DFT results

compound & symmetry & case & theory & remark & result \\
\hline
bare W(110) vs. a-SiO2 (4.1 OH/nm²) & - & initial uptake of bis(cyclopentadienyl)dimethylhafnium after the inhibitor 3-hexyne (100 Pa; a full layer wherever it stays), precursor supplied at 10 Pa & transition-state theory on optB88-vdW//r2SCAN+rVV10 (no better than guessing on published processes) & r2SCAN+rVV10 missed its lab check on sticking probabilities; first steps on ideal surfaces, not a film's selectivity; one patch of a glass that a learned potential made; the slab has a lower form; this approach missed its lab check on selectivity; uptake on W(110) may be too low & log10 of the W(110)/SiO2 uptake rate ratio at 150 °C -34.0; log10 of the W(110)/SiO2 uptake rate ratio at 250 °C -29.1 \\
coincidence interface of Si-terminated CoSi2(111) with β-Si3N4(0001) & - & coincidence-site match of 4:1 surface cells, θ = 0°, Si3N4 strain -1.2%, -1.2% & RPBE & not checked against measurements; an idealized interface & work of separation between the interfacial CoSi2 layer and the rest of the CoSi2 2.46 J/m2 \\
amorphous In-Ga-Zn-O (In:Ga:Zn = 4:1:1) & - & O atom (bonded to 4 In at 2.12 to 2.30 Å), non-defective cell, melt-quench realization 4 & r2SCAN with semicore states & such values missed their lab check; a learned potential made the glass & nuclear quadrupole coupling constant C_Q of ¹⁷O -1.42 MHz \\
the reaction CCHCHC(C)CHC* → CCHCHCC* + CHC* on Rh(211) & - & - & optB88-vdW//rev-vdW-DF2 & the same calculation in rev-vdW-DF2 missed its lab check & intrinsic activation energy of the surface step, from the adsorbed reactant 1.21 eV \\
adsorption system of Mo(C6H6)2 on hydroxylated HfO2(-111) (monoclinic phase), 2.3 terminal and 2.3 bridging OH nm^-2 & - & non-dissociative adsorption, θ = 0.76 nm⁻² & rev-vdW-DF2//r2SCAN+rVV10 & not checked against measurements & adsorption energy E_ads (negative = exothermic) -0.65 eV \\
wurtzite-structure AlN with 27.1% of its cation sites occupied by Sc & - & (0001) film, -1% epitaxial strain, one Al35Sc13N48 SQS supercell & HSE06 on r2SCAN+rVV10 geometries & this method missed its lab check & calculated bandgap energy (counting any defect levels) 4.93 eV \\
half-Heusler AuMgSn & - & r²SCAN geometry & HSE & - & product of bulk resistivity and electron mean free path, ρ₀λ, for constant mean free path 11.9 ×10⁻¹⁶ Ω m² \\
gas-phase dissociative electron attachment e⁻ + PMe2(NEt2) → PMe2 + NEt2⁻ & - & - & B2GP-PLYP-D3(BJ)//ωB97X-D3(BJ) & not checked against measurements & thermodynamic threshold energy at 0 K 2.22 eV \\
alpha-Al2O3 & - & cobalt on the aluminum site, lowest formation energy configuration for each q & r²SCAN & not checked against measurements & relaxation volume in charge state 0 0.1 Å^3; rate of change of formation energy with (001) in-plane biaxial tensile strain at charge 0 -4 meV/%; formation energy change per unit tensile strain under [100] uniaxial stress, defect charge 0 -2 meV/% \\
amorphous oxide of Ga and Zn in the atomic ratio 1:2 & - & O atom (neighbours Ga at 1.87 Å (which has 4 O), Ga at 1.89 Å (4 O), Ga at 2.00 Å (4 O); 2.35 Å from the defect) at an O vacancy (charge +1; the missing O was bonded to 1 Ga and 2 Zn; nearest metals Ga at 1.7 Å, Zn at 1.9 Å, Zn at 2.3 Å, Ga at 3.0 Å and Ga at 3.5 Å) & HSE06 on r2SCAN geometries & not checked against measurements; a learned potential made the glass; this form is never the stable one in HSE06 & ¹⁷O Fermi contact term -84.0 MHz; principal ¹⁷O HFCC (smallest in magnitude) -68.0 MHz; intermediate-magnitude principal value of the ¹⁷O hyperfine tensor -68.0 MHz; principal value of A(¹⁷O) with the largest magnitude -115 MHz \\
Si0.5Ge0.5(100)-(2×1), with one H on each dimer atom, after replacing 6.5 H per nm² by Cl & - & 1.23 nm² cell & r2SCAN+rVV10 & from a provisional projection; one random arrangement of the alloy & average ICOHP per intact back bond to Ge or Si prior to modification, for surface Si subsequently coordinated by 1 added Cl -5.32 eV; modified-surface average ICOHP of uncleaved back bonds to germanium and silicon, for surface silicon bound to 1 of the introduced chlorine atoms -5.25 eV \\
OZn & - & silver on the zinc site, total spin moment of 2 μB in the +1 charge state and 1 μB in the 0 charge state & r²SCAN & one charge would lose its carrier to a band; such values missed their lab check & relaxation energy in charge state 0, from the equilibrium geometry of charge state +1 0.27 eV \\
amorphous InGaZnO4 with a low mass density of 4.75 g cm⁻³ & - & O atom (bonded to 1 Ga and 2 Zn at 1.80 to 1.96 Å), non-defective cell, melt-quench realization 2 & r2SCAN with semicore states & such values missed their lab check; a learned potential made the glass & nuclear quadrupole coupling constant C_Q of ¹⁷O 4.45 MHz \\
ScAl7N8 & Cm & interstitial As, an ordered alloy & DD-RSH-CAM & a lower state may be missing; this method missed its lab check & highest stable charge state 5 e \\
product complex of the vapor-phase ligand redistribution PtF6 + BH3 → PtHF5 + BH2F & - & triplet state & PW6B95-D3(BJ)//ωB97X-D3(BJ) & not checked against measurements; strong spin-orbit coupling is left out & H(298 K) − ΣH(free reactants, 298 K) -296.1 kJ mol⁻¹ \\
β-Si3N4 & P63/m & B on Si's site next to C on N's site, charge 0, on the N site with 3 Si at 1.73 Å & r²SCAN & such values missed their lab check & N 1s binding energy shift relative to defect-free bulk in the initial-state approximation (single atom 1.9 Å from the defect centre) -0.52 eV; N 1s binding energy shift relative to defect-free bulk in the initial-state approximation (single atom 2.0 Å from the defect centre) -0.54 eV; N 1s binding energy shift relative to defect-free bulk in the initial-state approximation (single atom 2.2 Å from the defect centre) -0.31 eV; N 1s binding energy shift relative to defect-free bulk in the initial-state approximation (single atom 2.3 Å from the defect centre) 2.42 eV; N 1s binding energy shift relative to defect-free bulk in the initial-state approximation (single atom 3.0 Å from the defect centre) -0.22 eV; N 1s binding energy shift relative to defect-free bulk in the initial-state approximation (single atom 3.2 Å from the defect centre) -0.12 eV \\
Si & - & hydrogen–hydrogen defect pair (H(i)–H(i)), charge 0, nearly D2d symmetry, local vibrational mode: the highest of 4, mainly a stretch of H-H & r²SCAN & - & 1D anharmonic fundamental frequency along this mode 3427 cm-1; anharmonic first-overtone frequency 6469 cm-1; ν_anh(0→1) with D replacing both H 2502 cm-1; anharmonicity-corrected H/D isotopic wavenumber ratio 1.370; relative anharmonic shift from the harmonic wavenumber -9.5 % \\
Ni(CH3NC(CH3)NCH2) adsorbed on Ni-terminated δ-Ni2Si(100) (axes b < a < c) & - & - & optB88-vdW//rev-vdW-DF2 & the same calculation in rev-vdW-DF2 missed its lab check & formation energy w.r.t. Ni(s) + CH4(g) + NH3(g) + H2(g) 3.35 eV \\
electron-induced fragmentation of gas-phase NiCl into Cl⁺, a neutral nickel atom and 2 outgoing electrons & - & - & ωB97M-V//ωB97X-D3(BJ) & not checked against measurements; the double hybrid and the other functionals disagree; an electronic state is unsure & thermodynamic threshold energy at 0 K 16.99 eV \\
amorphous In-Ga-Zn-O (In:Ga:Zn = 2:1:2) & - & O atom (bonded to 3 In and 1 Ga; 3.79 Å from the defect) at interstitial H (charge -1; as a hydroxyl; nearest metals Ga at 2.3 Å, In at 2.4 Å, Zn at 2.7 Å, In at 2.7 Å and Zn at 2.8 Å) & LAK on r2SCAN geometries & such values missed their lab check; a learned potential made the glass; it may ionize in a larger cell; metals trap two of the electrons, and in HSE06 such forms are almost never as stable as charge +1 & nuclear quadrupole coupling constant C_Q of ¹⁷O 2.28 MHz \\
monoclinic (P21/c) ZrO2 & - & clamped to the polar phase's (001) plane at -3% biaxial strain, in its own lowest orientation & GGA-PBEsol & not checked against measurements & average clamped static dielectric constant 19.3; out-of-plane static permittivity at fixed strain, long axis along the film normal and twofold axis in plane 16.3; tr(ε∞)/3 5.36; lowest eigenvalue of the clamped static dielectric tensor 16.1; intermediate principal low-frequency dielectric constant at constant strain, ionic plus electronic 20.2; highest principal component of the static clamped-strain permittivity 21.5 \\
β-Ga2O3 (C2/m) with Sb on 4.17% of the Ga sites (1.6×10²¹ cm⁻³) & - & periodic array of neutral dopants, site beside 6 O, at the undoped r2SCAN lattice, site symmetry m, no spin-orbit coupling & LAK on r2SCAN geometries & not checked against measurements; another form is close in energy, and other methods may prefer it & valence band edge shift due to doping (lowest split component) -0.072 eV; spectral weight of the lowest VBM-derived level 13 %; doping-induced shift of the second-lowest sublevel of the split valence band edge -0.017 eV; spectral weight in the next-to-lowest level arising from valence band edge splitting 79 % \\
(102) twin boundary of NiSi with the MnP structure & - & - & PBEsol + Landauer transport & the same calculation in r2SCAN missed its lab check on pure metals' clean boundaries & ASR (area-specific resistance) 1.14 fΩ m²; mean electron reflection probability 40.3 %; ballistic Landauer conductance per unit area 0.3529 ×10¹⁵ S/m² \\
interstitial O at the Σ5 (210)[001] symmetric tilt grain boundary in CsCl-type NiAl & - & 1.36 solute atoms per nm² & LAK + Landauer transport & the same calculation in r2SCAN missed its lab check on pure metals' clean boundaries; may not be converged & ΔγGB (specific resistance change from the clean GB) 0.077 fΩ m²; ASR (area-specific resistance) 0.928 fΩ m²; mean electron reflection probability 48.5 %; ballistic Landauer conductance per unit area 0.5223 ×10¹⁵ S/m² \\